Calculated properties

formula; symmetry; case; functional; remark; result
Ni2Al3; P-3m1; D513 structure, in shear on (0001) along [-12-10], other stresses relaxed; DFT (r2SCAN); the indices depend on the axes' setting, which may be turned 180° about c from the usual one; "shear-induced dilatation at 19.2% shear strain 1.5 %; shear-induced dilatation at 20.1% shear strain 1.5 %; shear-induced dilatation at 21% shear strain 1.4 %"
silicon carbide; P6₃mc, No. 186; 6H polytype, in tension along [2-1-10], other stresses relaxed; DFT (r2SCAN); -; "ΔV/V0 at 30% tensile strain 16.6 %; ΔV/V0 at 32.5% tensile strain 17.1 %; ΔV/V0 at 35% tensile strain 17.6 %; ΔV/V0 at 37.5% tensile strain 18.2 %"
tin; I4₁/amd, No. 141; white-tin-type structure, in tension along [001], other stresses relaxed; DFT (r2SCAN); past the first instability in r2SCAN; "ΔV/V0 at 5% tensile strain 2.4 %; ΔV/V0 at 7.5% tensile strain 3.5 %; ΔV/V0 at 10% tensile strain 4.8 %; ΔV/V0 at 12.5% tensile strain 6.0 %; ΔV/V0 at 15% tensile strain 7.2 %; ΔV/V0 at 17.5% tensile strain 8.3 %"
niobium nitride; Fm3̄m, No. 225; under a constant hydrostatic tension of 2 GPa, in tension along [111], other stresses relaxed, stress and strain counted from the hydrostatic state; DFT (r2SCAN); in r2SCAN the structure is unstable, or nearly so, even before it's strained; "ΔV/V0 at 15% tensile strain 3.1 %; ΔV/V0 at 17.5% tensile strain 4.0 %; ΔV/V0 at 20% tensile strain 5.0 %; ΔV/V0 at 22.5% tensile strain 6.3 %; ΔV/V0 at 25% tensile strain 7.7 %; ΔV/V0 at 27.5% tensile strain 9.2 %"
CaO; Fm-3m; in shear on (110) along [1-10], other stresses relaxed; DFT (r2SCAN); past the first instability in r2SCAN; "shear-induced dilatation at 14% shear strain 3.1 %; shear-induced dilatation at 17.5% shear strain 4.7 %; shear-induced dilatation at 21% shear strain 6.5 %; shear-induced dilatation at 24.5% shear strain 8.5 %; shear-induced dilatation at 28% shear strain 10.7 %; shear-induced dilatation at 31.5% shear strain 13.0 %"
ceria; Fm3̄m, No. 225; fluorite-type structure, in tension along [100], other stresses relaxed; DFT (r2SCAN); run without spin, though a magnetic state lies lower at the highest stress; "ΔV/V0 at 1% tensile strain 0.6 %; ΔV/V0 at 2.5% tensile strain 1.4 %; ΔV/V0 at 5% tensile strain 2.8 %"
germanium; Fd3̄m, No. 227; ordered alloy with Sn substituting for 1 of 16 Ge atoms, neutral Ge15Sn cell of symmetry R3m, in tension along [111], other stresses relaxed; DFT (r2SCAN); -; "ΔV/V0 at 15% tensile strain 12.0 %; ΔV/V0 at 17.5% tensile strain 14.0 %; ΔV/V0 at 20% tensile strain 16.0 %"
molybdenum; Im3̄m, No. 229; ordered alloy with Cu substituting for 1 of 16 Mo atoms, neutral Mo15Cu cell of symmetry Pm-3m, in tension along [100], other stresses relaxed; DFT (r2SCAN); -; "ΔV/V0 at 12.5% tensile strain 4.4 %; ΔV/V0 at 13.8% tensile strain 4.4 %; ΔV/V0 at 15% tensile strain 4.4 %"
aluminum nitride; P6₃mc, No. 186; wurtzite structure, in compression along [2-1-10], other stresses relaxed; DFT (r2SCAN); past the first instability in r2SCAN; (V − V0)/V0 at 14% strain in compression -9.1 %
tungsten diselenide; P6₃/mmc, No. 194; 2H polytype, in tension along [10-10], other stresses relaxed; r2SCAN+rVV10; -; "ΔV/V0 at 30% tensile strain 17.9 %; ΔV/V0 at 32.5% tensile strain 20.0 %"
AlAs; F-43m; in tension along [210], other stresses relaxed; DFT (r2SCAN); -; "ΔV/V0 at 15% tensile strain 6.3 %; ΔV/V0 at 17.5% tensile strain 7.1 %; ΔV/V0 at 20% tensile strain 7.9 %; ΔV/V0 at 22.5% tensile strain 8.3 %; ΔV/V0 at 25% tensile strain 8.5 %; ΔV/V0 at 27.5% tensile strain 7.6 %"
gallium antimonide; F4̄3m, No. 216; under a constant hydrostatic pressure of 8 GPa, in shear on (111) along [11-2], other stresses relaxed, stress and strain counted from the hydrostatic state; DFT (r2SCAN); -; "shear-induced dilatation at 1.4% shear strain 0.0 %; shear-induced dilatation at 3.5% shear strain 0.0 %; shear-induced dilatation at 7% shear strain -0.1 %; shear-induced dilatation at 10.5% shear strain -0.2 %; shear-induced dilatation at 14% shear strain -0.5 %; shear-induced dilatation at 17.5% shear strain -0.8 %"
hafnium disilicide; Cmcm, No. 63; C49 structure, axes c < a < b, in tension along [001], other stresses relaxed; DFT (r2SCAN); -; "ΔV/V0 at 1% tensile strain 0.4 %; ΔV/V0 at 2.5% tensile strain 1.2 %; ΔV/V0 at 5% tensile strain 2.4 %; ΔV/V0 at 7.5% tensile strain 3.4 %; ΔV/V0 at 10% tensile strain 4.5 %"
ZnO; P63mc; wurtzite structure, in compression along [10-10], other stresses relaxed; DFT (r2SCAN); -; "(V − V0)/V0 at 0.8% strain in compression -0.2 %; (V − V0)/V0 at 2% strain in compression -0.6 %; (V − V0)/V0 at 4% strain in compression -1.2 %; (V − V0)/V0 at 6% strain in compression -1.9 %; (V − V0)/V0 at 8% strain in compression -2.7 %; (V − V0)/V0 at 10% strain in compression -3.5 %"
beryllium oxide; P6₃mc, No. 186; wurtzite structure, in tension along [2-1-10], other stresses relaxed; DFT (r2SCAN); -; "ΔV/V0 at 1% tensile strain 0.6 %; ΔV/V0 at 2.5% tensile strain 1.5 %; ΔV/V0 at 5% tensile strain 2.9 %; ΔV/V0 at 7.5% tensile strain 4.2 %; ΔV/V0 at 10% tensile strain 5.6 %; ΔV/V0 at 12.5% tensile strain 6.7 %"
scandium trialuminide; Pm3̄m, No. 221; L12 structure, under a constant hydrostatic pressure of 4 GPa, in tension along [100], other stresses relaxed, stress and strain counted from the hydrostatic state; DFT (r2SCAN); past the first instability in r2SCAN; "ΔV/V0 at 30% tensile strain 20.4 %; ΔV/V0 at 32.5% tensile strain 22.0 %; ΔV/V0 at 35% tensile strain 23.5 %"
copper; Fm3̄m, No. 225; ordered alloy with Se substituting for 1 of 16 Cu atoms, neutral Cu15Se cell of symmetry Im-3m, in tension along [110], other stresses relaxed; DFT (r2SCAN); -; "ΔV/V0 at 8.8% tensile strain 1.5 %; ΔV/V0 at 9.4% tensile strain 1.5 %; ΔV/V0 at 10% tensile strain 1.5 %"
tungsten; Im3̄m, No. 229; ordered alloy with As substituting for 1 of 16 W atoms, neutral W15As cell of symmetry Pm-3m, in tension along [100], other stresses relaxed; DFT (r2SCAN); -; "ΔV/V0 at 14.2% tensile strain 4.1 %; ΔV/V0 at 15% tensile strain 4.2 %; ΔV/V0 at 16.2% tensile strain 4.2 %; ΔV/V0 at 17.5% tensile strain 4.2 %"
boron nitride; P6₃/mmc, No. 194; layered hexagonal structure, in shear on (10-10) along [-12-10], other stresses relaxed; r2SCAN+rVV10; past the first instability in r2SCAN+rVV10; "shear-induced dilatation at 24.5% shear strain -1.2 %; shear-induced dilatation at 28% shear strain -1.6 %; shear-induced dilatation at 31.5% shear strain -2.2 %; shear-induced dilatation at 35% shear strain -2.7 %; shear-induced dilatation at 38.5% shear strain -3.8 %; shear-induced dilatation at 42% shear strain -5.1 %"
niobium disilicide; P6₂22, No. 180; C40 structure, in tension along [2-1-10], other stresses relaxed; DFT (r2SCAN); -; "ΔV/V0 at 1% tensile strain 0.7 %; ΔV/V0 at 2.5% tensile strain 1.8 %; ΔV/V0 at 5% tensile strain 3.6 %; ΔV/V0 at 7.5% tensile strain 5.4 %; ΔV/V0 at 10% tensile strain 7.3 %; ΔV/V0 at 12.5% tensile strain 9.1 %"
Pd₂Al₃; P3̄m1, No. 164; D513 structure, in shear on (10-11) along [-12-10], other stresses relaxed; DFT (r2SCAN); "the indices depend on the axes' setting, which may be turned 180° about c from the usual one; past the first instability in r2SCAN"; "shear-induced dilatation at 24.5% shear strain 2.5 %; shear-induced dilatation at 25.7% shear strain 2.8 %; shear-induced dilatation at 28% shear strain 3.4 %; shear-induced dilatation at 31.5% shear strain 4.3 %"
titanium trialuminide; I4/mmm, No. 139; D022 structure, in shear on (001) along [110], other stresses relaxed; DFT (r2SCAN); -; "shear-induced dilatation at 1.4% shear strain 0.0 %; shear-induced dilatation at 3.5% shear strain 0.1 %; shear-induced dilatation at 7% shear strain 0.5 %; shear-induced dilatation at 10.5% shear strain 1.0 %; shear-induced dilatation at 14% shear strain 1.8 %; shear-induced dilatation at 17.5% shear strain 2.7 %"
Ag; Fm-3m; in shear on (111) along [1-10], other stresses relaxed; DFT (r2SCAN); -; "shear-induced dilatation at 1.4% shear strain 0.0 %; shear-induced dilatation at 3.5% shear strain 0.0 %; shear-induced dilatation at 7% shear strain 0.1 %; shear-induced dilatation at 10.5% shear strain 0.3 %; shear-induced dilatation at 12.2% shear strain 0.4 %; shear-induced dilatation at 14% shear strain 0.4 %"
ruthenium; Fm3̄m, No. 225; under a constant hydrostatic tension of 2 GPa, in tension along [100], other stresses relaxed, stress and strain counted from the hydrostatic state; DFT (r2SCAN); -; "ΔV/V0 at 1% tensile strain 0.4 %; ΔV/V0 at 2.5% tensile strain 0.9 %; ΔV/V0 at 5% tensile strain 2.0 %"